When Al2 Cu4 Ni1 Ti1 [No. 47] ((010) biaxial strain, ε = +2%) is calculated with r²SCAN (remark: doubtful), the maximum first-shell Cu–neighbour separation r_max is 2.826 Å.
We ran HSE06 on Au1 Bi2 Cu1 Te6 [No. 8] (+2.4% strain applied along the [001] axis) and found that its maximum first-shell Cu–neighbour separation r_max is 2.637 Å and its mean transverse normal strain is -0.759 %.
We ran PBEsol on MnCu3Fe6Al6 [C2] (-1% biaxial strain in the (010) plane) and found that its maximum first-shell Cu–neighbour separation r_max is 2.944 Å and its relative change in the (010) interplanar spacing is 0.547 %.
We ran r²SCAN on Cu1 Ni1 Pd1 Sn1 [No. 47] and found that its maximum first-shell Cu–neighbour separation r_max is 2.747 Å.
We ran r²SCAN on Ag1 Cu1 O4 Pd1 [No. 74] and found that its maximum first-shell Cu–neighbour separation r_max is 1.913 Å.
When Ag1 Cu6 Ni1 [No. 10] (at 2.5 GPa) is calculated with r²SCAN, the maximum first-shell Cu–neighbour separation r_max is 2.663 Å and the change in cell volume is -1.512 %.